We ran r²SCAN on HSE06 geometries on an aluminum–oxygen divacancy (V_Al–V_O) in theta-alumina (charge 0, spin 1/2, on the Al site with 4 O at a mean 1.77 Å and the O site with 3 Al at a mean 1.83 Å, about Cs symmetry, nucleus: Al with 4 O at 1.73 to 1.80 Å, 3.21 Å from the atom with the most spin) (remark: the sign means little, as η is near 1) and found that its aluminum-27 nuclear quadrupole coupling eQV_zz/h is -5.10 MHz.